{"formula": "CaCoRuO5", "sg": "P-1", "xc": "r²SCAN", "largest local moment [Bohr magnetons]": 2.56, "saturation magnetization [T]": 0.12}
{"formula": "Nb8GaC4", "sg": "C2/m", "xc": "r²SCAN", "electrical resistivity at 300 K [uOhm cm]": 76.6}
{"formula": "La2Rh2Sn", "sg": "C2/c", "xc": "r²SCAN", "magnetic moment per atom [μB per atom]": 0.00}
{"formula": "HoMnGe", "sg": "Pnma", "xc": "r²SCAN", "photon-energy span of the hyperbolic band [eV]": 0.00, "chroma √(a*² + b*²)": 3, "color coordinate L*": 72, "CIE a*": -2, "b*": -3, "lowest plasma energy Ep over electric-field directions [eV]": 1.82}
{"formula": "ordered MgSe0.8S0.2", "sg": "Cmc21", "case": "temperature: 900, bands: hse06, carriers: electrons, doping: 19", "xc": "r2SCAN's bands fitted to HSE06's (with spin-orbit coupling)", "HSE06 band gap of the underlying bands, including spin–orbit coupling [eV]": 3.63}
{"formula": "CsHg3Bi", "sg": "I4mm", "xc": "r2SCAN+rVV10", "mean atomic volume [A^3/atom]": 32.9}
{"formula": "InSiTe3", "sg": "P-31m", "xc": "r2SCAN+rVV10", "total (electronic + ionic) dielectric constant": 17.3}
{"formula": "Li2Au6Ga", "sg": "P42/mnm", "xc": "r²SCAN", "shear elastic modulus [GPa]": 30, "elastic modulus (E) [GPa]": 82}
{"formula": "SrMgCr(PO4)2", "sg": "P-1", "xc": "Boltzmann equation in r2SCAN+U", "proportion of κ_lat due to intermode phonon tunnelling at room temperature (Boltzmann transport, r²SCAN+U) [%]": 22.92, "average frequency-normalised phonon broadening at room temperature from r2SCAN+U Boltzmann transport calculations [%]": 3.51}
{"formula": "mercury thioindate", "sg": "Fd-3m", "xc": "strained cells' levels (r2SCAN, without spin-orbit coupling)", "electron deformation potential [eV]": 6.6}
{"formula": "Ag2CdSiSe3S", "sg": "Cm", "xc": "r2SCAN+rVV10", "mean atomic volume [A^3/atom]": 24.3}
{"formula": "rock-salt lutetium monotelluride", "xc": "r²SCAN", "formation enthalpy [eV per atom]": -1.23}
{"formula": "K3Y(BO3)2", "sg": "Pnnm", "xc": "r²SCAN", "magnetic moment per atom [μB per atom]": 0.00}
{"formula": "Ir2HfSi", "sg": "Pnma", "xc": "r²SCAN", "300 K resistivity of 8-nm-wide square nanowires calculated with the r²SCAN functional [uOhm cm]": 86.7}
{"formula": "Ca3PbTi4O12", "sg": "Pm", "xc": "HSE06", "computed direct gap Eg^dir [eV]": 2.99, "computed band-gap energy (incl. SOC) [eV]": 2.92}
{"formula": "SrMn3Al9", "sg": "C2/m", "xc": "r²SCAN", "crystallographic density Dx [g cm⁻³]": 3.81, "decomposition energy (negative if stable) [meV atom⁻¹]": 31, "cohesive energy Ec [eV per atom]": 3.61, "N(EF) [per eV per atom]": 0.38}